Simulation summary

At the r2SCAN level, Ag2AlBS4 (I-4, No. 82) shows a heat of formation of -0.6 eV per atom.